DFT results

Compound	Symmetry	System	Method	Calculated smallest direct gap [eV]	measured
zinc-blende CdTe	F-43m, cubic	+4.5% axial strain along [110] at fixed cross-section	r²SCAN	0.937	unstrained CdTe (β, F-43m): band gap = 1.44 eV (300 K)